initially bare amorphous InGaZnO4, after adsorbing 3.4 H per nm², 1.16 nm² cell by RPBE//r2SCAN+rVV10 (remark: a rebuilt layer, which a real surface needn't reach; one patch of a glass that a learned potential made) -> shift of the vacuum level from the unmodified surface (against the potential deep in the slab) -0.78 eV
fluorinated α-Al₂O₃(0001) [15.3 bridging F nm⁻², 1.5 O nm⁻² → 2 F each], 1.37 nm² surface cell by r2SCAN+rVV10 (remark: a rebuilt layer, which a real surface needn't reach) -> shift of the vacuum level from the unmodified surface (against the potential deep in the slab) 0.95 eV
initially clean MgO(100) with 17.0 adsorbed HF molecules per nm², 1.41 nm² surface cell by r2SCAN+rVV10 (remark: a rebuilt layer, which a real surface needn't reach) -> shift of the vacuum level from the unmodified surface (against the potential deep in the slab) 2.29 eV
Si0.5Ge0.5(100)-(2×1), with one H on each dimer atom, after adsorbing 0.8 O per nm², 1.23 nm² cell by HSE06//r2SCAN+rVV10 (remark: a rebuilt layer, which a real surface needn't reach; one random arrangement of the alloy; r2SCAN+rVV10 missed its lab check on level shifts) -> shift of the vacuum level from the unmodified surface (against the potential deep in the slab) 0.05 eV
initially bare bixbyite In2O3(111), after replacing 0.6 O per nm² by S, 1.78 nm² surface cell by rev-vdW-DF2//r2SCAN+rVV10 -> shift of the vacuum level from the unmodified surface (against the potential deep in the slab) 0.12 eV
initially clean monoclinic ZrO₂(1̄11) with 5.3 × 10¹⁴ O atoms per cm² replaced, each by 2 Br atoms, 1.33 nm² surface cell by HSE06//r2SCAN+rVV10 (remark: a rebuilt layer, which a real surface needn't reach) -> shift of the vacuum level from the unmodified surface (against the potential deep in the slab) 2.02 eV
hydroxylated wurtzite ZnO(0001) with 5.6 bridging OH per nm², after adsorbing 5.5 HCl per nm², 1.08 nm² surface cell by HSE06//r2SCAN+rVV10 (remark: a rebuilt layer, which a real surface needn't reach; the polar slab has an unscreened field) -> shift of the vacuum level from the unmodified surface (against the potential deep in the slab) 3.08 eV
a rearranged form of bare β-Si3N4(0001), after replacing 2.7 N per nm² by 3 Cl each, 1.50 nm² cell by rev-vdW-DF2//r2SCAN+rVV10 (remark: a rebuilt layer, which a real surface needn't reach) -> shift of the vacuum level from the unmodified surface (against the potential deep in the slab) 0.07 eV
hydroxylated monoclinic HfO2(001), with 7.6 bridging OH per nm², after replacing 3.8 OH per nm² by F, 1.05 nm² cell by rev-vdW-DF2//r2SCAN+rVV10 -> shift of the vacuum level from the unmodified surface (against the potential deep in the slab) 0.76 eV
initially bare α-quartz SiO2(0001), closed by siloxane bridges, after adsorbing 1.4 HF per nm², 1.44 nm² cell by r2SCAN+rVV10 (remark: a rebuilt layer, which a real surface needn't reach) -> shift of the vacuum level from the unmodified surface (against the potential deep in the slab) -0.04 eV
HF-modified GaN(0001) (3.8 HF adsorbed per nm², top Ga initially 75% OH-capped and 25% H₂O-capped), 1.05 nm² surface cell by HSE06//r2SCAN+rVV10 (remark: a rebuilt layer, which a real surface needn't reach; the polar slab has an unscreened field; the starting surface has a lower form) -> shift of the vacuum level from the unmodified surface (against the potential deep in the slab) 0.69 eV
4H-SiC(0001), with one H on each top Si atom, after adsorbing 6.1 HF per nm², 0.98 nm² surface cell by r2SCAN+rVV10 (remark: a rebuilt layer, which a real surface needn't reach; on the hexagonally stacked one of this polytype's two terraces; this method missed its lab check on level shifts) -> shift of the vacuum level from the unmodified surface (against the potential deep in the slab) 0.70 eV
AlN(10-10), with one F on each top Al and one H on each top N, after adsorbing 8.6 HF per nm², 0.93 nm² cell by r2SCAN+rVV10 (remark: a rebuilt layer, which a real surface needn't reach) -> shift of the vacuum level from the unmodified surface (against the potential deep in the slab) -1.10 eV
rearranged form of fluorinated β-Ga2O3(010), with terminal F and bridging F, after replacing 2.9 O per nm² by 2 F each, 1.37 nm² surface cell by r2SCAN+rVV10 (remark: a rebuilt layer, which a real surface needn't reach) -> shift of the vacuum level from the unmodified surface (against the potential deep in the slab) -0.06 eV
pristine rutile TiO₂(110) after adsorption of 3.5 HBr/nm², 1.15 nm² surface cell by rev-vdW-DF2//r2SCAN+rVV10 (remark: sensitive to the slab's thickness) -> shift of the vacuum level from the unmodified surface (against the potential deep in the slab) 0.50 eV
MoS₂ monolayer with Cl on 1.4 S sites per nm², 1.40 nm² surface cell by HSE06//r2SCAN+rVV10 -> shift of the vacuum level from the unmodified surface (against the potential deep in the slab) -0.10 eV
initially bare bixbyite Y2O3(111), after adsorbing 3.1 HF per nm², 1.94 nm² cell by HSE06//r2SCAN+rVV10 -> shift of the vacuum level from the unmodified surface (against the potential deep in the slab) -0.77 eV
dimer-reconstructed Si(100)-(2×1) surface, each dimer atom capped by one H, after uptake of 2.5 HCl nm⁻², 1.18 nm² surface cell by RPBE//r2SCAN+rVV10 (remark: a rebuilt layer, which a real surface needn't reach; r2SCAN+rVV10 missed its lab check on level shifts) -> shift of the vacuum level from the unmodified surface (against the potential deep in the slab) 0.36 eV
hydroxylated rutile SnO2(110), with 4.7 terminal OH and 4.7 bridging OH per nm², after adsorbing 0.8 HF per nm², 1.29 nm² surface cell by HSE06//r2SCAN+rVV10 (remark: sensitive to the slab's thickness) -> shift of the vacuum level from the unmodified surface (against the potential deep in the slab) 0.10 eV